At the r2SCAN+U level, orthorhombic NiAg2F4 (Pbam) shows a hole effective mass along the a axis of 2.2 m₀, an effective mass of holes in the c direction of 5.4 m₀ and a hole effective mass along [010] of 16 m₀.
According to r²SCAN, tetragonal PuK2O4 (I4/mmm) has an effective mass of holes in the a–b plane of 7.7 m₀.
According to r2SCAN+U, monoclinic CrMg2O4 (C2/c) has a hole effective mass at 11 degrees from the direction perpendicular to the bc plane of 1.7 m₀, a hole effective mass along [010] of 11 m₀ and a m_h* (11° from c) of 15 m₀.
At the r2SCAN+U level, rhombohedral GdFe3(BO3)4 (gadolinium ferroborate) (R32) shows an effective mass of holes in the a–b plane of 3.0 m₀ and an effective mass of holes in the c direction of 4.5 m₀.
At the r2SCAN+rVV10 level, C14H10BrN3O3S (P-1) shows a hole effective mass at 7° from the a axis of 6.4 m₀ and an effective mass of holes at 8° to the ac-plane normal of 9.7 m₀.
According to r2SCAN+rVV10, monoclinic C7H19IN2 (P2_1) has a hole mass m_h at 18 degrees from [10−1] of 3.4 m₀, a hole mass m_h at 17 degrees from [101] of 16 m₀ and a hole effective mass along [010] of 19 m₀.
At the r2SCAN+rVV10 level, monoclinic AuSrSbTe3 (P2_1/m) shows a hole effective mass along [010] of 0.27 m₀, a hole effective mass along the a axis of 2.7 m₀ and a hole effective mass m_h* normal to the (001) plane of 24 m₀.
According to r2SCAN+U, monoclinic FeIF3 (P2_1/c) has a m_h* (5° from c) of 1.4 m₀, a hole effective mass along [010] of 2.3 m₀ and a hole effective mass at 5 degrees from the direction perpendicular to the bc plane of 8.1 m₀.
At the r²SCAN level, rhombohedral Mo3VGaS8 (R3m) shows an effective mass of holes in the a–b plane of 2.2 m₀ and an effective mass of holes in the c direction of 16 m₀.
At the r²SCAN level, rhombohedral K2CdC2O6 (R-3m) shows an effective mass of holes in the a–b plane of 1.6 m₀ and an effective mass of holes in the c direction of 16 m₀.
According to r²SCAN, rhombohedral OsIn3Na3O8 (R-3m) has an effective mass of holes in the a–b plane of 2.9 m₀.
According to r2SCAN+rVV10, orthorhombic Pd3CeK2S6 (Fmmm) has a hole effective mass along the a axis of 2.0 m₀, an effective mass of holes in the c direction of 3.0 m₀ and a hole effective mass along [010] of 40 m₀.